First-principles data

## SiHCl2 on the Si/Ti-terminated C54 TiSi2(131) surface (a < b < c setting)
rev-vdW-DF2 results
remark: some starts fell apart, so it may be short-lived
total net Bader charge summed over the adsorbate atoms: -0.77 e
adsorption-induced work function change at a coverage of one adsorbate per 1.11 nm²: 0.28 eV
upper end of the adsorbate's harmonic vibrational spectrum: 2085 cm^-1

## gas-phase dissociative ionization e⁻ + AlMe(O2CH) → Al(O2CH) + CH3⁺ + 2 e⁻
ωB97M-V//ωB97X-D3(BJ) results
remark: not checked against measurements
0 K thermochemical threshold energy: 11.43 eV

## GeHF + Cl channel of gas-phase GeHFCl dissociation
B2GP-PLYP-D3(BJ)//ωB97X-D3(BJ) results
remark: not checked against measurements
energy required to break the bond at T = 0 K: 2.56 eV

## rutile TiO2 with 2 Al_Ti and 1 V_O per 8-f.u. cell, most stable configuration found, (101)-oriented film, +2% in-plane biaxial strain, P1 symmetry
GGA-PBEsol results
remark: not checked against measurements
energy of the strained cell relative to the stress-free cell: 22.2 meV per formula unit
average biaxial stress (+ tensile, − compressive): 5.6 GPa

## polar orthorhombic (Pca21) Hf0.5Zr0.5O2 with Be on 9.38% of the cation sites and compensating vacancies on 4.69% of the O sites, stress-free, one quasi-random Zr15Hf14Be3O61 cell, single domain, axis 1 the long one and 3 along the polarization as counted from fluorite
r²SCAN+rVV10 results
remark: not checked against measurements
piezoelectric tensor component d33: -0.9 pm/V
piezoelectric tensor component d31: -1.7 pm/V
piezoelectric tensor component d32: -1.8 pm/V
piezoelectric tensor component d15: -0.6 pm/V
piezoelectric tensor component d24: 6.1 pm/V
d33,f with in-plane substrate clamping, along c: -2.17 pm/V

## bare Au(111), ordered monolayer of the phosphonic acid C8H19O3P (R-PO(OH)2 → RPO3* + H2, R = octyl), 3.43 molecules per nm², 1 per cell
optB88-vdW on rev-vdW-DF2 geometries results
remark: not checked against measurements; noisy by about 0.05 eV; without the herringbone reconstruction
work function of the bare surface: 5.49 eV

## H2O2 on the Si(100)-(2×1):Cl surface, one Cl on every dimer atom, molecularly adsorbed at 0.85 per nm²
r²SCAN+rVV10 results
remark: at best metastable, as a reacted form is lower in r2SCAN+rVV10
deformation energy of the surface: 0.25 eV
deformation energy of the adsorbate: 0.06 eV
interaction energy of the deformed adsorbate and surface: -0.57 eV
change in nonlocal dispersion energy on adsorption: -0.25 eV
adsorption ΔZPE: 0.06 eV
highest normal-mode wavenumber of the adsorbate in the harmonic approximation: 3542 cm^-1

## amorphous SiO2 with 4.1 OH per nm², carrying the product of O-H* + Ru(dmpd)2 → O-Ru(dmpd)* + Hdmpd, reaction Ru(dmpd)* + H2 → RuH* + Hdmpd, 1.45 nm² slab cell, gas phase at 10 Pa
transition-state theory on rev-vdW-DF2//r²SCAN+rVV10 results
remark: not checked against measurements; a spin crossing wasn't calculated; one patch of a glass that a learned potential made; the precursor's own reaction is doubtful; the product can fall back, so it assumes a further step that takes 1 s; the slab has a lower form
log10(r_net / s⁻¹) per site at 150 °C, competing reactions neglected: -9.1
log10(r_net / s⁻¹) per site at 250 °C, competing reactions neglected: -9.4
log10(r_net / s⁻¹) per site at 350 °C, competing reactions neglected: -9.6
log10(r_net / s⁻¹) per site at 450 °C, competing reactions neglected: -9.6

## solid-state Mo2Cl10, molecular solid, orthorhombic Pnma, 4 formula units per unit cell
r²SCAN+rVV10//rev-vdW-DF2 results
remark: the same calculation in rev-vdW-DF2 missed its lab check on differences between like compounds; melting and decomposition are ignored; the crystal's vibrations may need more k-points; the crystal's electronic state is unsure
decimal logarithm of the saturated vapour pressure in Pa at 25 °C: -1.2
decimal logarithm of the saturated vapour pressure in Pa at 50 °C: 0.0
decimal logarithm of the saturated vapour pressure in Pa at 100 °C: 2.0
decimal logarithm of the saturated vapour pressure in Pa at 150 °C: 3.5
temperature giving 1 Torr saturation vapor pressure over the solid: 376 K

## SiHCl3 on amorphous InGaZnO4 with 6.9 OH/nm², molecularly adsorbed at 0.86 per nm²
r²SCAN+rVV10 results
remark: one small patch, and a learned potential made the glass; the surface is metastable, as it has a lower form; at best metastable, as a reacted form is lower in r2SCAN+rVV10; a bond of the surface opens
deformation energy of the surface: 2.70 eV
deformation energy of the adsorbate: 2.71 eV
interaction energy of the deformed adsorbate and surface: -6.75 eV
change in nonlocal dispersion energy on adsorption: -0.55 eV
adsorption ΔZPE: 0.02 eV
highest normal-mode wavenumber of the adsorbate in the harmonic approximation: 1649 cm^-1

## CH3CH2NHCH3 adsorbed on the Ru(10-15) surface
RPBE//rev-vdW-DF2 results
remark: the same calculation in rev-vdW-DF2 missed its lab check
adsorption energy E_ads (negative = bound): -0.65 eV
formation energy relative to CH4(g), NH3(g) and H2(g): 2.25 eV

## native oxide of tungsten, modeled as amorphous WO3 with 4.1 OH per nm², reaction O-[C4H13NSi]* + HfCl4 → O-HfCl3* + [C4H13NSi]Cl at a full inhibitor layer of bis(dimethylamino)dimethylsilane (bound by SiMe2(NMe2)2 + 2 H* → SiC4H13N* + C2H7N; 2.0 per nm²), less one molecule per cell,, in-plane cell area 1.46 nm²
r²SCAN+rVV10 results
remark: one patch of a glass that a learned potential made
d_TS(Si–Cl), reacting atoms: 2.20 Å
d_TS(Hf–O), reacting atoms: 2.34 Å
d_TS(Si–O), reacting atoms: 2.14 Å
d_TS(Hf–Cl), reacting atoms: 2.57 Å

## gaseous BCl3⁺, doublet, cation of: boron trichloride
ωB97X-D3(BJ) results
minimum B–Cl distance between central atom and ligand: 1.661 Å
longest B–Cl distance from the central atom to a ligand: 1.765 Å
smallest Cl–B–Cl valence angle: 95 degrees
θ_max(Cl–B–Cl): 133 degrees

## Mg segregant at the Ti-terminated Cu(111)/TiN(111) coincidence interface, solute coverage 1 atom per 0.66 nm², 4:3 coincidence cell, 30° rotation, TiN strained -2.4% and -2.4%
r²SCAN results
remark: not checked against measurements; an idealized interface, with no sites tried inside the TiN; the conductor would break within itself first
solute free-surface segregation energy, TiN fracture surface vs bulk Cu substitutional site (negative if favourable): -0.25 eV

## otherwise clean mixed-dimer InP(001)-(2×4) surface, reaction C2H5* → H* + C2H4(g) (β-hydride elimination; the group's β H atom goes to a surface P atom that is bonded to its site) at the two atoms of one dimer (In-C2H5 and bare P), in-plane supercell area 2.77 nm²
HSE06-D3(BJ)//r²SCAN+rVV10 results
remark: not checked against measurements
overall reaction energy, products separated: 0.69 eV
reaction energy to the adsorbed products, before desorption: 0.63 eV
desorption energy of the gaseous product: 0.06 eV

## SiBr2I2 adsorbate on the silicon-terminated (112) face of tetragonal-phase WSi2
rev-vdW-DF2 results
remark: this method missed its lab check; an adsorbate has partly split; a pose with a barely broken bond is lower; some starts fell apart, so it may be short-lived
adsorption energy E_ads (negative = bound): -1.26 eV
formation energy referenced to gas-phase HBr, SiH4, HI and H2: -4.08 eV